DFT results

Ti substituting for Al at the Σ5 (210)[001] symmetric tilt grain boundary in CsCl-type RuAl, 2.51 solute atoms per nm² / LAK + Landauer transport (remark: the same calculation in r2SCAN missed its lab check on pure metals' clean boundaries; the solute hardly binds there; the solute's site lies off the boundary plane; may not be converged) / solute-induced increase in specific grain boundary resistance: 0.15 fΩ m² / area-normalized resistance: 2.10 fΩ m² / mean reflection coefficient for electrons: 73.6 % / specific Landauer conductance (per unit area): 0.3508 ×10¹⁵ S/m²
Ti substituting for Co at the Σ9 (221)[1-10] symmetric tilt grain boundary of fluorite CoSi2, 0.79 solute atoms per nm² / LAK + Landauer transport (remark: the same calculation in r2SCAN missed its lab check on pure metals' clean boundaries; may not be converged) / solute-induced increase in specific grain boundary resistance: 0.38 fΩ m² / area-normalized resistance: 2.43 fΩ m² / mean reflection coefficient for electrons: 66.2 % / specific Landauer conductance (per unit area): 0.2722 ×10¹⁵ S/m²